| compound | space group | method | result |
|---|---|---|---|
| Sr$_{2}$Pd$_{6}$BP | R-3m | r²SCAN | field gradient Vzz (Sr) -0.51 ×10²¹ V/m²; field gradient's asymmetry (Sr) 0.00; quadrupole coupling size (Sr) 3.76 MHz; highest NQR line (Sr) 0.626 MHz; field gradient Vzz (B) 0.28 ×10²¹ V/m²; field gradient's asymmetry (B) 0.00 |
| BaCaVO(PO$_{4}$)$_{2}$ | P2$_{1}$/c | r2SCAN+U | field gradient Vzz (Ba) -10.2 ×10²¹ V/m²; field gradient's asymmetry (Ba) 0.95; quadrupole coupling size (Ba) 58.2 MHz; highest NQR line (Ba) 33.2 MHz; field gradient Vzz (Ca) -1.73 ×10²¹ V/m²; field gradient's asymmetry (Ca) 0.82 |
| KTiVCl$_{6}$ | C2/c | r2SCAN+U+rVV10 | field gradient Vzz (K) -1.05 ×10²¹ V/m²; field gradient's asymmetry (K) 0.25; quadrupole coupling size (K) 1.53 MHz; highest NQR line (K) 0.775 MHz; field gradient Vzz (Ti) 8.98 ×10²¹ V/m²; field gradient's asymmetry (Ti) 0.08 |
| TiTa$_{2}$Te$_{4}$Se$_{2}$ | P3m1 | r2SCAN+rVV10 | field gradient Vzz (Ti) -4.84 ×10²¹ V/m²; field gradient's asymmetry (Ti) 0.00; quadrupole coupling size (Ti) 28.9 MHz; highest NQR line (Ti) 6.19 MHz |
| Y$_{2}$MgRh$_{5}$Si$_{2}$ | P4/mbm | r²SCAN | field gradient Vzz (Y) 6.65 ×10²¹ V/m²; field gradient's asymmetry (Y) 0.77; field gradient Vzz (Mg) 0.16 ×10²¹ V/m²; field gradient's asymmetry (Mg) 0.00; quadrupole coupling size (Mg) 0.779 MHz; highest NQR line (Mg) 0.234 MHz |
| ScTi2In4 | I4/mmm | r²SCAN | field gradient Vzz (Sc) 3.43 ×10²¹ V/m²; field gradient's asymmetry (Sc) 0.00; quadrupole coupling size (Sc) 18.2 MHz; highest NQR line (Sc) 3.90 MHz; field gradient Vzz (Ti) -2.49 ×10²¹ V/m²; field gradient's asymmetry (Ti) 0.00 |
| Au$_{2}$InGaSe$_{4}$ | I-4 | r2SCAN+rVV10 | field gradient Vzz (In) -1.76 ×10²¹ V/m²; field gradient's asymmetry (In) 0.00; quadrupole coupling size (In) 32.8 MHz; highest NQR line (In) 5.46 MHz; field gradient Vzz (Ga) -0.10 ×10²¹ V/m²; field gradient's asymmetry (Ga) 0.00 |
| In$_{2}$BP$_{3}$O$_{12}$ | P6$_{3}$/m | r²SCAN | field gradient Vzz (In) -0.80 ×10²¹ V/m²; field gradient's asymmetry (In) 0.00; quadrupole coupling size (In) 14.9 MHz; highest NQR line (In) 2.48 MHz; field gradient Vzz (B) 2.38 ×10²¹ V/m²; field gradient's asymmetry (B) 0.00 |
| KNiFe(PO4)2 | P21/c | r2SCAN+U | field gradient Vzz (K) -0.90 ×10²¹ V/m²; field gradient's asymmetry (K) 0.75; quadrupole coupling size (K) 1.31 MHz; highest NQR line (K) 0.712 MHz; field gradient Vzz (Ni) -3.67 ×10²¹ V/m²; field gradient's asymmetry (Ni) 0.79 |
| LiCm$_{2}$OsO$_{6}$ | P2$_{1}$/c | r²SCAN | field gradient Vzz (Li) -0.078 ×10²¹ V/m²; field gradient's asymmetry (Li) 0.68; quadrupole coupling size (Li) 0.075 MHz; highest NQR line (Li) 0.041 MHz |
| Na3In3SnS8 | R-3m | r²SCAN | field gradient Vzz (Na) -0.30 ×10²¹ V/m²; field gradient's asymmetry (Na) 0.47; quadrupole coupling size (Na) 0.744 MHz; highest NQR line (Na) 0.386 MHz; field gradient Vzz (In) 1.61 ×10²¹ V/m²; field gradient's asymmetry (In) 0.41 |
| BaPtIn$_{2}$Ge | I4mm | r²SCAN | field gradient Vzz (Ba) 7.92 ×10²¹ V/m²; field gradient's asymmetry (Ba) 0.00; quadrupole coupling size (Ba) 45.2 MHz; highest NQR line (Ba) 22.6 MHz; field gradient Vzz (In) 13.3 ×10²¹ V/m²; field gradient's asymmetry (In) 0.21 |
| Ca$_{2}$InGe$_{2}$ | P4/mbm | r²SCAN | field gradient Vzz (Ca) 1.24 ×10²¹ V/m²; field gradient's asymmetry (Ca) 0.59; quadrupole coupling size (Ca) 1.23 MHz; highest NQR line (Ca) 0.253 MHz; field gradient Vzz (In) -5.81 ×10²¹ V/m²; field gradient's asymmetry (In) 0.00 |
| LaIrAl$_{2}$ | Cmcm | r²SCAN | field gradient Vzz (La) 14.0 ×10²¹ V/m²; field gradient's asymmetry (La) 0.86; quadrupole coupling size (La) 69.5 MHz; highest NQR line (La) 13.7 MHz; field gradient Vzz (Al) 2.78 ×10²¹ V/m²; field gradient's asymmetry (Al) 0.02 |
| CsK$_{2}$PuCl$_{6}$ | R3 | r2SCAN+U | field gradient Vzz (Cs) 3.78 ×10²¹ V/m²; field gradient's asymmetry (Cs) 0.16; quadrupole coupling size (Cs) 0.314 MHz; highest NQR line (Cs) 0.067 MHz |
| MgZrZn$_{2}$ | P4/mmm | r²SCAN | field gradient Vzz (Mg) 1.87 ×10²¹ V/m²; field gradient's asymmetry (Mg) 0.00; quadrupole coupling size (Mg) 9.00 MHz; highest NQR line (Mg) 2.70 MHz; field gradient Vzz (Zr) -9.46 ×10²¹ V/m²; field gradient's asymmetry (Zr) 0.00 |